Calculated properties

crystal & symmetry & theory & theoretical largest gap near E$_F$ [eV] & theoretical energy gap between occupied and unoccupied states [eV] \\
\hline
In3Al3P2Sb4 & P1 & r²SCANh & 0.786 & 0.786 \\